compound	symmetry	theory	result
S8ScSr3Y3	R-3m	r²SCAN	states at the Fermi level per eV per atom of its element (Sr 4d) 0.30; states at the Fermi level per eV per atom of its element (Y 4d) 0.68; states at the Fermi level per eV per atom of its element (Sc 3d) 0.58; states at the Fermi level per eV per atom of its element (S 3p) 0.041
Fe4Co8GaGe3	R-3m	r²SCAN	states at the Fermi level per eV per atom of its element (Fe 3d) 0.061; states at the Fermi level per eV per atom of its element (Co 3d) 0.12; states at the Fermi level per eV per atom of its element (Ga 4s) 0.032; states at the Fermi level per eV per atom of its element (Ga 4p) 0.19; states at the Fermi level per eV per atom of its element (Ge 4s) 0.032; states at the Fermi level per eV per atom of its element (Ge 4p) 0.20
Pd6Au5Al	Immm	r²SCAN	states at the Fermi level per eV per atom of its element (Pd 4d) 0.22; states at the Fermi level per eV per atom of its element (Au 5d) 0.11; states at the Fermi level per eV per atom of its element (Al 3p) 0.25
Au2BiMg2	P4/mbm	r²SCAN	states at the Fermi level per eV per atom of its element (Au 5d) 0.046; states at the Fermi level per eV per atom of its element (Bi 6s) 0.033; states at the Fermi level per eV per atom of its element (Bi 6p) 0.48